AlGaSb$_{2}$ (R3m, rhombohedral) by GGA-PBEsol → average volume per atom 29.0 Å^3/atom
C$_{10}$H$_{10}$F$_{2}$CdN$_{6}$O$_{2}$ (P$\bar{1}$, triclinic) by vdW-DF2 (remark: doubtful) → electron effective mass m* 3.45 m_e